Simulation summary

| Crystal | Space group | System | Functional | Remark | Result |
|---|---|---|---|---|---|
| hydrogen interstitial defect in a-In-Zn-O, In/Zn = 1/2 | - | EF − E_CBM = 0, Δμ = 0 with respect to ½H₂ | DD-PBE0 | a learned potential made the glass; not checked against measurements | root-mean-square deviation of the formation energy from its site average, charge +1 0.22 eV |
| a single Mo adatom at a B step (with a triangular microfacet) of Ru(0001) | - | - | transition-state theory on r2SCAN+rVV10 with PBEsol's prefactor | this method missed its lab check on barriers; the slab's magnetism may be an artefact | terrace diffusion hop rate per path at 25 °C 290 s⁻¹; terrace diffusion hop rate per path at 100 °C 30000 s⁻¹; terrace diffusion hop rate per path at 250 °C 6.1e+06 s⁻¹; terrace diffusion hop rate per path at 400 °C 1.1e+08 s⁻¹ |
| substrate-free HfO₂ film with a thickness of 6 cation layers, cut parallel to the (100) plane of the polar Pca21 crystal | - | clean slab at -3% equibiaxial strain, polar axis along [001] | r2SCAN+rVV10 | not checked against measurements; the k-mesh can miss a band edge | IP (average of both sides) 7.97 eV; mean electron affinity of the two faces 3.52 eV; calculated energy band gap (counting any surface states) 4.5 eV |
| Cl substitutional at the O site of freestanding single-layer BiOCl | - | - | dielectric-dependent range-separated hybrid r2SCAN | the same atoms are lower as another defect; such values missed their lab check | (+/0) donor level above the valence band 3.67 eV; (+/0) donor level below the conduction band 1.26 eV; ε(+1/0) − E_vac -5.13 eV; (0/−) acceptor level above the valence band 4.28 eV; (0/−) acceptor level below the conduction band 0.65 eV; ε(0/-1) − E_vac -4.53 eV |
| TaP | I41md | free-standing 0.78 nm diameter [100] nanowire, 10 atoms per repeat, as Ta5P5 | PBEsol on rescaled r2SCAN geometries | - | Fermi-level DOS per atom 0.300 states/(eV atom) |
| the second transition state in the aqueous cleavage of the Si-N bond of Si(NHSiH3)2(OH)-NHSiH3 (a cluster model of silicon nitride) by HF with HCl | - | 3 further explicit waters, etchant at 1 mol/L, its parts already together, associative path; at this point: H transfer | ωB97M-V/SMD//B3LYP-D4 | - | Wiberg index of the scissile Si–N bond to the leaving group 0.63; partial charge on the central Si from IAO population analysis 1.80 e; IAO charge on the leaving N -1.08 e |
| 4H-SiC | - | Hᵢ–Hᵢ complex, lowest-energy structure taken separately for each charge | HSE | not checked against measurements | P_min (q = 0), lowest principal value of the elastic dipole tensor Pij (P > 0 for expansion) 5.2 eV; intermediate eigenvalue of the elastic dipole tensor in charge state 0 (positive for lattice expansion) 7.0 eV; maximum eigenvalue of the elastic dipole tensor Pij for q = 0 (positive = expansive) 7.0 eV |
| single Cu atom on S-deficient freestanding monolayer 1H-MoS₂, one S atom removed from the top surface | - | - | HSE06+rVV10 on r2SCAN+rVV10 geometries | not checked against measurements | penetration barrier from above, relative to the landing site 5.11 eV; through-sheet diffusion barrier from below, starting at the landing site 4.14 eV |
| hydroxylated monoclinic ZrO2(-111), with 4.5 bridging OH per nm² | - | surface O atom (bonded to H and Zr, and to C of the adsorbate; 0.7 Å above the adsorbate-free surface's top heavy atom) beside intact adsorbed acetylacetone (enol), coverage 0.75 per nm² | PBEsol ΔSCF on r2SCAN+rVV10 geometries | its lab check passed, but had no case like this; at best metastable, as a reacted form is lower; a bond of the surface opens | O 1s core ionization energy (relative to the vacuum level of the surface with no adsorbate, calibrated using one experimental peak) 537.40 eV; XPS chemical shift of O 1s from the substrate component 2.57 eV |
| Ga(CH3)3 on bare Al(111) | - | coverage 0.91 per nm², reacted: split into GaC2H6 (on Al) and CH3 (on Al), 1 Ga-C bond opened | rev-vdW-DF2 | the same calculation in r2SCAN+rVV10 missed its lab check; other products may be lower | adsorption energy with surface reaction, referenced to the gas-phase molecule (exothermic negative) -0.75 eV |
| wurtzite GaN | P63mc | Al on Ga's site next to interstitial H, charge +1, Cs symmetry, local vibrational mode: the 3rd highest of 6, in a phonon gap | PBEsol at r2SCAN's lattice | its lab check passed, but had no case like this | ω_harm 497 1/cm |
| H_i near the a-SiO₂/a-InGaZnO₄ interface | - | amorphous SiO₂ layer, 0.6 Å away from interface 2, bonded to 1 oxygen when the charge is +1 and to 1 silicon when it is -1, Fermi level at the top of the valence band of amorphous InGaZnO₄, with respect to H₂ molecules | HSE | one site in one model; not checked against measurements | E_form(q = +1) -3.08 eV |
| gas-phase reaction PbOCl⁻ → PbCl + O⁻ | - | - | ωB97M-V//ωB97X-D3(BJ) | not checked against measurements | D(0 K) 4.13 eV |
| trimethylsiloxy-functionalized α-cristobalite SiO₂(101) (2.4 OSiMe3 and 2.4 OH per nm²) with adsorbed SO₂ | - | intact molecule, surface coverage 0.61 nm^-2 | RPBE-D3//r2SCAN+rVV10 | not checked against measurements; distant slab atoms move, so it may depend on the cell's size; one of several forms of this termination; at best metastable, as a reacted form is lower in r2SCAN+rVV10 | adsorbate binding energy Eb (more negative = stronger binding) -0.39 eV |
| tetragonal VAl₃ | I4/mmm | cleavage on the (001) plane, D022 structure, cut between atomic planes 2.06 Å apart, with Al outermost on one side and V and Al on the other | r²SCAN | r2SCAN probably overstates the clean faces' magnetism | maximum atomic moment m_max at a rigid cleavage opening of 1.9 Å 1.32 μB; maximum atomic moment m_max at a rigid cleavage opening of 2.6 Å 1.37 μB; maximum atomic moment m_max at a rigid cleavage opening of 3.6 Å 1.37 μB; largest magnetic moment on any atom after complete rigid separation 1.36 μB |
| SiHCl₂(ads) → SiHCl(ads) + Cl(ads) on Si-terminated TaSi₂(101̄2) | - | - | rev-vdW-DF2 | - | Si–Cl distance in the transition state, breaking bond 2.40 angstrom; imaginary frequency of the transition state (magnitude, rigid slab) 74 1/cm; total net Bader charge of the adsorbed species in the TS geometry -0.70 e; ZPE correction to the forward barrier -0.03 eV |
| a-InGaZnO₄ (low density, 5.24 g/cc) | - | O atom (neighbours Zn at 1.82 Å (which has 3 O), Ga at 1.88 Å (4 O), Zn at 1.90 Å (4 O); 2.99 Å from the defect) at an O vacancy (charge 0; the missing O was bonded to 2 Ga and 1 Zn; nearest metals Ga at 1.6 Å, Ga at 1.7 Å, Zn at 2.6 Å, Ga at 3.3 Å and Zn at 3.5 Å), broadening of 1 eV, energy axis shifted so the ZnO peak matches experiment | LAK with a full core hole on r2SCAN geometries | not checked against measurements; a learned potential made the glass | O K-edge absorption intensity at the top of peak 1 of 3 (as a cross section) 0.90 Mb; O K-edge XAS peak cross-section (peak 2 of 3) 1.01 Mb; absolute height of the 3rd of 3 oxygen K-edge absorption peaks 0.45 Mb |
| WO3 | P21/c | Nb on W's site | DD-RSH-CAM | this charge state isn't settled | Nb–O nearest-neighbour bond length for charge +3 1.77 angstrom; Nb dopant offset from the lattice site at q = +3 0.86 angstrom; Nb–O nearest-neighbour bond length for charge +2 1.79 angstrom; Nb dopant offset from the lattice site at q = +2 0.50 angstrom; Nb–O nearest-neighbour bond length for charge -1 1.77 angstrom; Nb dopant offset from the lattice site at q = -1 0.05 angstrom |
| bare Si(100) p(2x2) slab with tilted dimers | - | recoil ejection of Si from the surface, kick along the outward normal to the Si atom, which has 4 Si-Si bonds to the surface and lies 1.46 Å below the highest atom, 1.18 nm² cell at 0 K, one trajectory after a recoil of 10.49 eV | r2SCAN molecular dynamics | - | Si height change z(58.78 fs) − z(0) 3.55 angstrom; Si height change z(72.53 fs) − z(0) 4.06 angstrom; Si height change z(89.35 fs) − z(0) 4.57 angstrom; Si height change z(109.74 fs) − z(0) 5.07 angstrom |
| gas-phase dissociative ionization e⁻ + YMe2(OH) → YMe(OH) + CH3⁺ + 2 e⁻ | - | - | B2GP-PLYP-D3(BJ)//ωB97X-D3(BJ) | not checked against measurements | thermodynamic threshold energy at 0 K 12.45 eV |
| the gas-phase dissociation AlCl3(NMe3) → AlCl2(NMe3) + Cl | - | - | B2GP-PLYP-D3(BJ)//ωB97X-D3(BJ) | not checked against measurements | bond cleavage energy at 0 K 5.38 eV |
| gas-phase oxidative addition Ru(PhEt) + CH3OH → RuH(CH3O)(PhEt) | - | PhEt: ethylbenzene | ωB97X-D3(BJ) | - | charge on the ruthenium centre in the product by Hirshfeld partitioning 0.35 e |
| amorphous multicomponent oxide with In, Ga and Zn cations in a mole ratio of 4:2:3 | - | In atom (bonded to 6 O; 3.61 Å from the defect) at interstitial H (charge +1; as a hydroxyl; nearest metals Ga at 2.3 Å, Zn at 2.4 Å, Ga at 2.8 Å, In at 3.1 Å and Zn at 3.2 Å) | r²SCAN | not checked against measurements; a learned potential made the glass; without the cell's charged background, about 0.2 eV higher per unit of positive charge; with the core hole its sign may differ | initial-state In 1s core-level binding energy shift relative to the In average in the defect-free film -0.17 eV; initial-state In 1s core-level binding energy shift relative to the same atom in the defect-free structure 0.06 eV |
| reaction NH₃* + Cl* → NH₂* + HCl* on the Hf/N-terminated HfN(100) surface | - | - | harmonic transition-state theory on rev-vdW-DF2 | this method missed its lab check on barriers; the program warned about an electronic state; freeing the products takes more than this barrier; a lower minimum lies just before the saddle; a reactant or product has no intact minimum | log10 of the forward rate constant in s⁻¹ at 200 °C, per site at unit coverages -7.2; log10 of the forward rate constant in s⁻¹ at 300 °C, per site at unit coverages -3.9; log10 of the forward rate constant in s⁻¹ at 400 °C, per site at unit coverages -1.5 |